{"formula": "Ru2Ni", "sg": "P63/mmc", "xc": "SevenNet-l3i5 (machine-learned potential)", "bulk modulus B_0 [GPa]": 227}
{"formula": "Si (silicon)", "lab value": "bulk modulus = 97.83 GPa (single crystal, from elastic constants)", "xc": "WC", "bulk modulus B_0 [GPa]": 94}